Calculations on Pd/Ti(0001) (single adatom, B step, triangular microfacet) with transition-state theory on PBEsol (remark: the same calculation in r2SCAN+rVV10 missed its lab check on barriers) yield a single-path rate of adatom descent at the step via the hopping mechanism at 25 °C of 4.6e-09 s⁻¹, a single-path rate of adatom descent at the step via the hopping mechanism at 100 °C of 6.2e-05 s⁻¹, a single-path rate of adatom descent at the step via the hopping mechanism at 250 °C of 3.2 s⁻¹ and a single-path rate of adatom descent at the step via the hopping mechanism at 400 °C of 1300 s⁻¹.
Calculations on an N atom (bonded to 6 Ti at 2.11 to 2.13 Å; 4.2 Å into the electrode from the electrode's outer plane) in a stack of amorphous Ta2O5 between TiN(001) electrodes with r2SCAN ΔSCF (remark: atoms' shifts narrowly missed their lab check; one small model of the interface) yield a N 1s core-electron binding energy (CEBE) from the Fermi level, with one-line calibration to experiment of 397.14 eV and a N 1s core-level shift (CLS) with respect to the mean line inside the electrode of -0.02 eV.
With HSE06, we obtain for a substitutional Ca impurity at the Ga site ($\mathrm{Ca_{Ga}}$) in monoclinic gallium oxide (on the Ga site with 6 O neighbours at a mean 2.00 Å, net spin 2 μB at charge +1 and 1 μB at charge 0, in a metastable form at charge 0) (remark: the carrier changes its orbital on the way; from an extrapolated curve; such barriers missed their lab check, and real ones can be far lower) a Marcus activation energy for electron capture by the defect in charge state +1 of 1.67 eV.
Calculations on the reaction Si-O + CH3OH → Si-OCH3 + H-O of one molecule with one Si-O bond in borophosphosilicate glass with three B and two P to 14 Si (modelled as Si28B6P4O75) (at one 1.64 Å bond picked for a low product, with the attacked Si bonded to 4 O, and the leaving O to 1 P and 1 Si at an angle of 137° to the bond, with the molecule beside it, before it reacts) with r2SCAN+rVV10 (remark: the glass is a bond-switching model) yield an internuclear distance r between the attacked silicon and the leaving oxygen of 1.63 Å, a Si–O distance (attacked atom to the molecule's O) of 5.04 Å, a separation of the migrating hydrogen from the molecule-derived oxygen of 0.97 Å and an O(leaving)–H(transferred) distance of 3.85 Å.
Calculations on Co(iPr-dad)2 adsorbed on Si-terminated CoSi2(111) precovered with 0.7 iPr-dad per nm² (1.49 nm² cell, iPr-dad: 1,4-diisopropyl-1,4-diazabutadiene) with rev-vdW-DF2 yield a longest C-C bond length in the adsorbate of 1.53 Å, a r$_{max}$(Co–N), adsorbate-internal bonds of 1.90 Å and a r$_{max}$(C–N), adsorbate-internal bonds of 1.47 Å.
Calculations on a Zn atom (bonded to 4 O; 2.35 Å from the defect) at an O vacancy (charge +2; the missing O was bonded to 2 In and 2 Zn; nearest metals In at 2.1 Å, In at 2.2 Å, Zn at 2.4 Å, Zn at 2.7 Å and Zn at 3.3 Å) in amorphous In-Zn-O with In:Zn = 1:1 with r²SCAN (remark: not checked against measurements; a learned potential made the glass; without the cell's charged background, about 0.2 eV higher per unit of positive charge; with the core hole its sign may differ) yield a Zn 1s XPS binding energy shift (initial-state approximation) referenced to the mean of all Zn sites in the defect-free film of 0.22 eV and an initial-state zinc 1s core-electron binding energy minus that of the same atom without the defect of -0.18 eV.
Calculations on the aqueous conversion of [Co(C2H6NO)(H2O)4]²⁺ (octahedral, singlet, ligand bound by 1 alcohol O and 1 amine N) to [Co(C2H6NO)(H2O)4]²⁺ (octahedral, quintet, ligand bound by 1 alcohol O and 1 amine N) (ligand, in any protonation state: ethanolamine) with LC-ωPBE-D3(BJ)/SMD//B3LYP-D4 with no outer waters (remark: not checked against measurements) yield a Gibbs energy change under standard-state conditions at 25 °C of 27.0 kJ mol⁻¹.
Calculations on polar Pca2₁ HfO$_2$ containing Lu on 6.25% of cation sites together with compensating O-site vacancies on 1.56% of O sites ((111) film at +2% biaxial strain, one quasi-random Hf30Lu2O63 cell, single domain, axis 1 the long one and 3 along the polarization as counted from fluorite) with r2SCAN+rVV10 (remark: not checked against measurements) yield an elastic constant C$_{11}$ of 314 GPa, an elastic constant C$_{22}$ of 383 GPa, an elastic constant C$_{33}$ of 384 GPa, an elastic constant C$_{23}$ of 116 GPa, an elastic constant C$_{13}$ of 84 GPa and an elastic constant C$_{12}$ of 114 GPa.
With RPBE//rev-vdW-DF2, we obtain for the reaction Ir(EtCp)(chd)* + O* → Ir(cyclo[C(CHCH3)CHCHCHCH])(chd)* + OH* on Ir(111) precovered with 7.4 O per nm² (1.61 nm² cell, chd: 1,3-cyclohexadiene) (remark: includes a transfer of charge that depends on the cell, and is probably overstated; an adsorbed state may be short-lived) an E$_{act}$ vs. separately adsorbed reactants of 0.87 eV.
Calculations on the band of the symmetric C-H stretch of CH2 bonded to C and Ru (one mode per cell) at the reacting site after the step Pt(MeCp)Me3 → C9H15Pt* + H* (Pt(MeCp)Me3 dissociates at a C-H bond of the ring's methyl) on bare Ru(0001) (1.0 nm² cell) with r2SCAN+rVV10 (remark: the product may have lower forms) yield an average length of the bonds undergoing the stretching vibration of 1.091 Å and a longitudinal Cartesian force constant between the bonded atoms of 30.6 eV/Å².
Calculations on N replacing O, plus added H, near the interface of an amorphous Al$_2$O$_3$ layer on amorphous InGaZn$_4$O$_7$ (2.2 Å into the amorphous InGaZn4O7 from interface 1) with HSE06 (remark: one site in one model; the passivant doesn't stay bonded at the defect; its depth differs with its charge) yield an integrated spin density in charge state +6 of 0.00 μ_B.
With r²SCAN, we obtain for Ni diffusing by the vacancy mechanism in IrAl (Pm$\bar{3}$m) (on Al's site, paired with a vacancy of Al) a Q$_{Bader}$(Ni), lowest-energy state of 0.32 e, a Ni magnetic moment in the lowest-energy configuration of 0.92 μ_B, a ground-state relaxation volume of -9.0 Å^3, a d$_{min}$(Ni-Ir) in the lowest-energy configuration of 2.59 Å and a d$_{min}$(Ni-Al) in the lowest-energy configuration of 2.93 Å.
Calculations on the Y–vacancy complex ($\mathrm{Y_{Hf}}$–$\mathrm{v_{O}}$) in monoclinic hafnium oxide (P2$_1$/c) (on the O site with 3 Hf neighbours at a mean 2.08 Å, net spin 0 μB at charge +1 and 1 μB at charge 0, in a metastable form at charge 0) with DD-r2SCAN (remark: such barriers missed their lab check, and real ones can be far lower) yield a classical barrier for electron capture at charge state +1 (configuration-coordinate diagram) of 0.18 eV and a Marcus activation energy for electron capture by the defect in charge state +1 of 0.15 eV.
Calculations on Ar at the Σ13 (510)[001] symmetric tilt grain boundary in bcc Mo (one solute atom per 0.76 nm²) with PBEsol (remark: only its sign in r2SCAN was checked against measurements) yield a Rice-Wang embrittlement energy per solute atom, signed negative for embrittlers and positive for cohesion enhancers, solute not redistributed after cleavage of -5.58 eV.
Calculations on the gas-phase dissociative ionization e⁻ + SbCl3(NHMe2) → SbCl3 + HNMe2⁺ + 2 e⁻ with PBE0-D3(BJ)//ωB97X-D3(BJ) (remark: not checked against measurements) yield a 0 K thermochemical limit for the reaction of 8.68 eV.
With PW6B95-D3(BJ)//ωB97X-D3(BJ), we obtain for the vapor-phase ligand metathesis of InH(CH$_3$)$_2$ with SiH$_4$ giving InH$_2$(CH$_3$) and SiH$_3$CH$_3$ (remark: not checked against measurements) a ΔH$_{rxn}$ at 298 K of -19.9 kJ mol⁻¹.
With r2SCAN+rVV10//rev-vdW-DF2, we obtain for AlCpCl2 adsorbed on Al-terminated D023-ZrAl3(110) (remark: the same calculation in rev-vdW-DF2 missed its lab check on binding energies) a free energy of adsorption with harmonic vibrational contributions at 200 °C and 10 Pa of -0.96 eV, a free energy of adsorption with harmonic vibrational contributions at 300 °C and 10 Pa of -0.69 eV and a free energy of adsorption with harmonic vibrational contributions at 400 °C and 10 Pa of -0.42 eV.
Calculations on the gas-phase dissociative electron attachment e⁻ + TiCl3(dmae) → TiCl2(dmae)⁻ + Cl (dmae: 2-dimethylaminoethoxo) with ωB97M-V//ωB97X-D3(BJ) (remark: not checked against measurements; far from the other functionals) yield a 0 K thermochemical limit for the reaction of 2.43 eV.
With r²SCAN, we obtain for Si at the Σ5 (310)[001] symmetric tilt grain boundary in bcc W (interstitial, 3.15 solute atoms per nm²) (remark: the solute changed the boundary's structure) a nearest-neighbor Si-W distance (shortest) of 2.45 Å, a silicon solute charge by Bader partitioning of -0.78 e and an additional expansion perpendicular to the boundary plane vs. the clean boundary of 0.28 Å.
With HSE06, we obtain for extra N atom at an interstitial site near the amorphous HfO$_2$/amorphous In$_3$GaZn$_2$O$_8$ interface (0.6 Å into the amorphous In3GaZn2O8 from interface 2, bonded to 2 O at charge +3, bonded to 2 Hf + 1 In + 1 O at charge -1) (remark: one site in one model; the glass itself may hold the carrier; includes a wider rearrangement of the stack; not converged with the cell's size; this method missed its lab check) an energy of the vertical +1 → +2 charge transition level measured from the valence band edge of amorphous In$_3$GaZn$_2$O$_8$ of 0.64 eV, a lattice relaxation energy following the vertical +1 → +2 transition of 1.29 eV and a mass-weighted displacement ΔQ between charge states +2 and +1 of 5.0 amu^½ Å.
With r²SCAN, we obtain for the La–vacancy complex ($\mathrm{La_{Ca}}$–$\mathrm{v_{Ca}}$) in fluorite calcium fluoride (charge -1) a mean Bader charge on 3 Ca atoms at 5.0 Å from the defect centre of 1.69 e.
Calculations on the gas-phase ion-pair formation e⁻ + As(NMe2)3 → As(NMe2)2⁻ + NMe2⁺ (rearranged) + e⁻ with ωB97M-V//ωB97X-D3(BJ) (remark: not checked against measurements) yield a 0 K thermochemical limit for the reaction of 7.33 eV.
Calculations on the gas-phase protolysis WH2Cp2 + CH3C(O)OH → WH2(CH3C(O)O)Cp + CpH with r2SCAN-D4//ωB97X-D3(BJ) (remark: the same calculation in ωB97M-V missed its lab check on activation energies) yield a Δ‡H at 298 K (singlet PES, referenced to separated reactants) of 126.1 kJ mol⁻¹.
With ωB97M-V//ωB97X-D3(BJ), we obtain for the gas-phase ion-pair formation e⁻ + ZrF2(NMe2)2 → ZrF2(NMe2)⁻ + NMe2⁺ (rearranged) + e⁻ (remark: not checked against measurements) a 0 K thermochemical limit for the reaction of 8.93 eV.